We ran rev-vdW-DF2 on the reaction Ni(iPr-amd)2* → Ni(CH3CH(CH2)NC(CH3)NCH(CH3)CH3)(iPr-amd)* + H* on Al/Ni-terminated NiAl(110) precovered with 0.6 iPr-amd per nm² (1.64 nm² cell, iPr-amd: N,N'-diisopropylacetamidinate) and found that its ZPE correction to Ea,fwd is -0.17 eV. We ran r2SCAN on a normal Si-O bond close to the Si(001)/SiO₂ interface (0.5 Å into the Si from interface 1, total charge 0, reaction: Si-O + H2 → Si-H + H-O) (remark: one path at one site in one model; only H's modes are counted; not checked against measurements) and found that its zero-point energy of the transition state minus that of the reactant state, with hydrogen is 0.003 eV, its zero-point energy correction to the forward activation energy, with deuterium is 0.002 eV, its zero-point correction to the reverse barrier with hydrogen is -0.144 eV, its ΔZPE of the reverse barrier with deuterium is -0.102 eV, its zero-point energy of the products minus that of the reactants, with hydrogen is 0.147 eV and its reaction ZPE change, products minus reactants, with D is 0.104 eV. When near-interfacial oxygen vacancy in the HfO₂/GaAs(110) system (0.0 Å into the GaAs from interface 1, the upper (110) face of GaAs against HfO2, total charge +1, reaction: H in the O vacancy → the vacancy + H on a nearby anion) is calculated with r2SCAN (remark: one path at one site in one model; only H's modes are counted; not checked against measurements), the zero-point energy of the transition state minus that of the reactant state, with hydrogen is -0.049 eV, the zero-point energy correction to the forward activation energy, with deuterium is -0.035 eV, the zero-point correction to the reverse barrier with hydrogen is -0.185 eV, the ΔZPE of the reverse barrier with deuterium is -0.131 eV, the zero-point energy of the products minus that of the reactants, with hydrogen is 0.136 eV and the reaction ZPE change, products minus reactants, with D is 0.096 eV. We ran r²SCAN+rVV10 on an O dangling bond on an O with a single Hf neighbor near the interface of amorphous HfO₂ on single-layer WS₂ (1.4 Å into the amorphous HfO2 from interface 1, total charge 0, reaction: O-H → bare O + H on a nearby anion) (remark: one path at one site in one model; the end is hardly a minimum; only H's modes are counted, with one too many at the saddle; not checked against measurements) and found that its zero-point energy of the transition state minus that of the reactant state, with hydrogen is -0.059 eV, its zero-point energy correction to the forward activation energy, with deuterium is -0.042 eV, its zero-point correction to the reverse barrier with hydrogen is -0.051 eV, its ΔZPE of the reverse barrier with deuterium is -0.036 eV, its zero-point energy of the products minus that of the reactants, with hydrogen is -0.008 eV and its reaction ZPE change, products minus reactants, with D is -0.006 eV. When a Si dangling bond (backed by three Si) near the interface of HfO2 on Si(001) (0.6 Å into the Si from interface 1, the upper (001) face of Si against HfO2, total charge +1, reaction: Si-H → bare Si + H in a nearby bond) is calculated with r2SCAN (remark: one path at one site in one model; only H's modes are counted; the same calculation in HSE06 missed its lab check), the zero-point energy of the transition state minus that of the reactant state, with hydrogen is -0.067 eV, the zero-point energy correction to the forward activation energy, with deuterium is -0.047 eV, the zero-point correction to the reverse barrier with hydrogen is -0.054 eV, the ΔZPE of the reverse barrier with deuterium is -0.038 eV, the zero-point energy of the products minus that of the reactants, with hydrogen is -0.013 eV and the reaction ZPE change, products minus reactants, with D is -0.009 eV. We ran r2SCAN on near-interface regular Si–O bond, a-HfO₂ on a-SiO₂ (1.3 Å into the amorphous SiO2 from interface 1, total charge 0, reaction: among the atoms of Si-O + NH3, a step that breaks Hf-O, Hf-O, Si-O, Si-N and N-H and forms Si-N and O-H) (remark: one path at one site in one model; a more direct path may be much lower; may include a change elsewhere in the stack; only H's modes are counted; not checked against measurements) and found that its zero-point energy of the transition state minus that of the reactant state, with hydrogen is -0.142 eV, its zero-point energy correction to the forward activation energy, with deuterium is -0.100 eV, its zero-point correction to the reverse barrier with hydrogen is -0.103 eV, its ΔZPE of the reverse barrier with deuterium is -0.073 eV, its zero-point energy of the products minus that of the reactants, with hydrogen is -0.039 eV and its reaction ZPE change, products minus reactants, with D is -0.027 eV. When the elementary step MoI₄* + SiI₃* → MoI₃* + SiI₄* on Si-terminated Mo₅Si₃(110) is calculated with rev-vdW-DF2 (remark: close to its periodic image, so may depend on the cell's size; the saddle is only one stage's, and another may be higher; a much lower path may exist; DFT didn't follow the whole path), the ZPE correction to Ea,fwd is 0.00 eV. We ran r2SCAN on an O vacancy in the near-interface region of SiO₂ on strained Si₀.₇₅Ge₀.₂₅(110) (matched to Si) (0.1 Å into the Si0.75Ge0.25 from interface 1, total charge 0, reaction: Si-Si + H2O → Si-OH + H-Si) (remark: one path at one site in one model; an end point may not be fully relaxed; only H's modes are counted; not checked against measurements) and found that its zero-point energy of the transition state minus that of the reactant state, with hydrogen is -0.144 eV, its zero-point energy correction to the forward activation energy, with deuterium is -0.102 eV, its zero-point correction to the reverse barrier with hydrogen is -0.076 eV, its ΔZPE of the reverse barrier with deuterium is -0.054 eV, its zero-point energy of the products minus that of the reactants, with hydrogen is -0.068 eV and its reaction ZPE change, products minus reactants, with D is -0.048 eV. We ran r2SCAN on near-interfacial oxygen vacancy in the HfO₂/GaN(0001) system (0.8 Å into the amorphous HfO2 from interface 1, the Ga face, (0001), of GaN against HfO2, total charge 0, reaction: the O vacancy + H2 → 2 H on its cations) (remark: one path at one site in one model; more than one step, with one saddle converged; only H's modes are counted; not checked against measurements) and found that its zero-point energy of the transition state minus that of the reactant state, with hydrogen is -0.109 eV, its zero-point energy correction to the forward activation energy, with deuterium is -0.077 eV, its zero-point correction to the reverse barrier with hydrogen is -0.069 eV, its ΔZPE of the reverse barrier with deuterium is -0.049 eV, its zero-point energy of the products minus that of the reactants, with hydrogen is -0.040 eV and its reaction ZPE change, products minus reactants, with D is -0.028 eV. We ran r2SCAN on a Ge dangling bond (backed by two Ge and one Si) near the interface of SiO2 on relaxed Si0.25Ge0.75(001) (0.5 Å into the Si0.25Ge0.75 from interface 2, total charge +1, reaction: Ge-H → bare Ge + H in a nearby bond) (remark: one path at one site in one model; the products have a lower arrangement; only H's modes are counted; the same calculation in HSE06 missed its lab check) and found that its zero-point energy of the transition state minus that of the reactant state, with hydrogen is -0.063 eV, its zero-point energy correction to the forward activation energy, with deuterium is -0.044 eV, its zero-point correction to the reverse barrier with hydrogen is -0.076 eV, its ΔZPE of the reverse barrier with deuterium is -0.054 eV, its zero-point energy of the products minus that of the reactants, with hydrogen is 0.013 eV and its reaction ZPE change, products minus reactants, with D is 0.009 eV. When a regular Si-O bond near the interface of amorphous La2O3 on amorphous SiO2 (2.7 Å into the amorphous SiO2 from interface 1, total charge 0, reaction: Si-O + HCl → Si-Cl + H-O) is calculated with r2SCAN (remark: one path at one site in one model; only H's modes are counted; not checked against measurements), the zero-point energy of the transition state minus that of the reactant state, with hydrogen is -0.030 eV, the zero-point energy correction to the forward activation energy, with deuterium is -0.021 eV, the zero-point correction to the reverse barrier with hydrogen is -0.126 eV, the ΔZPE of the reverse barrier with deuterium is -0.089 eV, the zero-point energy of the products minus that of the reactants, with hydrogen is 0.096 eV and the reaction ZPE change, products minus reactants, with D is 0.068 eV. When a-Hf₀.₅Zr₀.₅O₂/a-SiO₂ interface with a nearby oxygen vacancy (1.2 Å into the amorphous Hf0.5Zr0.5O2 from interface 1, total charge 0, reaction: the O vacancy + H2 → 2 H on its cations) is calculated with r2SCAN (remark: one path at one site in one model; the H2 is bound to the site; the start differs between HSE06 and r2SCAN; only H's modes are counted; not checked against measurements), the zero-point energy of the transition state minus that of the reactant state, with hydrogen is -0.045 eV, the zero-point energy correction to the forward activation energy, with deuterium is -0.032 eV, the zero-point correction to the reverse barrier with hydrogen is -0.069 eV, the ΔZPE of the reverse barrier with deuterium is -0.049 eV, the zero-point energy of the products minus that of the reactants, with hydrogen is 0.024 eV and the reaction ZPE change, products minus reactants, with D is 0.017 eV. When an undercoordinated As with one dangling bond, two bonds to Ga and one to Al near the interface of Al₂O₃-capped, As-terminated GaAs(001) (1.0 Å into the GaAs from interface 2, the lower As-terminated (001) face of GaAs against Al2O3, total charge 0, reaction: As-H → bare As + H on a nearby anion) is calculated with r2SCAN (remark: one path at one site in one model; only H's modes are counted; not checked against measurements), the zero-point energy of the transition state minus that of the reactant state, with hydrogen is -0.058 eV, the zero-point energy correction to the forward activation energy, with deuterium is -0.041 eV, the zero-point correction to the reverse barrier with hydrogen is -0.162 eV, the ΔZPE of the reverse barrier with deuterium is -0.115 eV, the zero-point energy of the products minus that of the reactants, with hydrogen is 0.105 eV and the reaction ZPE change, products minus reactants, with D is 0.074 eV. We ran r2SCAN on a Si dangling bond (backed by two Si and one Ge) near the interface of HfO2/SiO2 on Si0.5Ge0.5(001) strained to Si (0.5 Å into the Si0.5Ge0.5 from interface 1, the upper (001) face of Si0.5Ge0.5 against SiO2, total charge 0, reaction: Si-H → bare Si + H in a nearby bond) (remark: one path at one site in one model; the products have a lower arrangement; only H's modes are counted; the same calculation in HSE06 missed its lab check) and found that its zero-point energy of the transition state minus that of the reactant state, with hydrogen is -0.060 eV, its zero-point energy correction to the forward activation energy, with deuterium is -0.042 eV, its zero-point correction to the reverse barrier with hydrogen is -0.071 eV, its ΔZPE of the reverse barrier with deuterium is -0.050 eV, its zero-point energy of the products minus that of the reactants, with hydrogen is 0.011 eV and its reaction ZPE change, products minus reactants, with D is 0.008 eV. When a threefold-coordinated Ga atom with one dangling bond and three N neighbours, near the interface between SiO₂ and the polar faces of Al₀.₂₅Ga₀.₇₅N (0.6 Å into the Al0.25Ga0.75N from interface 1, the metal face, (0001), of Al0.25Ga0.75N against SiO2, total charge 0, reaction: among the atoms of Ga-H + NH3, a step that breaks Ga-H, Ga-O and N-H and forms Al-N, Al-H, Ga-O and H-H) is calculated with r2SCAN (remark: one path at one site in one model; a more direct path may be much lower; the H2 is bound to the site; only H's modes are counted; not checked against measurements), the zero-point energy of the transition state minus that of the reactant state, with hydrogen is -0.128 eV, the zero-point energy correction to the forward activation energy, with deuterium is -0.091 eV, the zero-point correction to the reverse barrier with hydrogen is -0.014 eV, the ΔZPE of the reverse barrier with deuterium is -0.010 eV, the zero-point energy of the products minus that of the reactants, with hydrogen is -0.114 eV and the reaction ZPE change, products minus reactants, with D is -0.081 eV. We ran r2SCAN on a dangling bond of Si3≡Si• type near the Si(001)/Al₂O₃ interface (0.9 Å into the Si from interface 1, the upper (001) face of Si against Al2O3, total charge -1, reaction: Si-H → H in one of that atom's back bonds) (remark: one path at one site in one model; more than one step, with one saddle converged; only H's modes are counted; the same calculation in HSE06 missed its lab check) and found that its zero-point energy of the transition state minus that of the reactant state, with hydrogen is -0.072 eV, its zero-point energy correction to the forward activation energy, with deuterium is -0.051 eV, its zero-point correction to the reverse barrier with hydrogen is -0.072 eV, its ΔZPE of the reverse barrier with deuterium is -0.051 eV, its zero-point energy of the products minus that of the reactants, with hydrogen is 0.000 eV and its reaction ZPE change, products minus reactants, with D is 0.000 eV. When a C dangling bond with three Si back bonds near the interface of SiO₂ on 4H-SiC{0001} polar faces (0.8 Å into the 4H-SiC from interface 2, the C face, (000-1), of 4H-SiC against SiO2, total charge +1, reaction: among the atoms of C-H + H on an anion, a step that breaks O-H and forms C-H) is calculated with r2SCAN (remark: one path at one site in one model; a more direct path may be much lower; the reactants have a lower arrangement; only H's modes are counted; the same calculation in HSE06 missed its lab check), the zero-point energy of the transition state minus that of the reactant state, with hydrogen is -0.155 eV, the zero-point energy correction to the forward activation energy, with deuterium is -0.110 eV, the zero-point correction to the reverse barrier with hydrogen is -0.120 eV, the ΔZPE of the reverse barrier with deuterium is -0.085 eV, the zero-point energy of the products minus that of the reactants, with hydrogen is -0.035 eV and the reaction ZPE change, products minus reactants, with D is -0.025 eV. When an undercoordinated In with one dangling bond, two bonds to P and one to O near the interface of Al₂O₃-capped, In-terminated InP(001) (0.4 Å into the InP from interface 2, the lower cation-terminated (001) face of InP against Al2O3, total charge 0, reaction: In• + NH3 → In-NH2 + H) is calculated with r2SCAN (remark: one path at one site in one model; the released atom ends up bonded, not free; only H's modes are counted, with one too many at the saddle; not checked against measurements), the zero-point energy of the transition state minus that of the reactant state, with hydrogen is -0.205 eV, the zero-point energy correction to the forward activation energy, with deuterium is -0.145 eV, the zero-point correction to the reverse barrier with hydrogen is -0.051 eV, the ΔZPE of the reverse barrier with deuterium is -0.036 eV, the zero-point energy of the products minus that of the reactants, with hydrogen is -0.154 eV and the reaction ZPE change, products minus reactants, with D is -0.109 eV.